compound & case & method & remark & result \\
\hline
bcc Mo(110) / 4 atomic planes of bcc Ta(110) / CsCl-type NiAl(110) junction & stacking sequence from the bottom, 6:6:4 surface-cell match, coherency strain at most 2.4%, relative azimuthal rotation of close-packed rows between neighbours 0° then 16° & LAK + Landauer transport & the same calculation in r2SCAN missed its lab check on sharp joins of pure metals; an idealized interface; a layer is distorted or partly rebuilt & AR 2.60 fΩ m²; mean probability of electron backscattering into the lower Mo for incidence from that side 73.7 %; mean electron reflection probability, upper NiAl side 73.2 %; Landauer conductance per unit area 0.2829 ×10¹⁵ S/m² \\
Σ51 (117)[1-10] symmetric tilt grain boundary in fcc Ir & - & PBEsol + spin-orbit coupling + Landauer transport & the same calculation in r2SCAN missed its lab check & AR 0.638 fΩ m²; mean electron reflection probability 55.3 %; Landauer conductance per unit area 0.8671 ×10¹⁵ S/m² \\